Calculated properties

periodic stack of TiO<sub>2</sub> and SnO<sub>2</sub> (001) layers sharing one rutile lattice, 1 and 1 cation planes in turn, stress-free, space group Cmm2, the ideal rutile cell's axes a ≤ b, single domain at 0 K and fixed strain
functional: DFT (LDA)
remark: the same calculation in r2SCAN+rVV10 missed its lab check; the cell is polar, so this may be a frozen ferroelectric's response; undoped rutile TiO2 comes out much too soft
smallest principal static dielectric constant ε<sub>s</sub>,min: 19.0
intermediate principal component of the diagonalized static dielectric tensor: 25.2
largest principal static dielectric constant: 86.0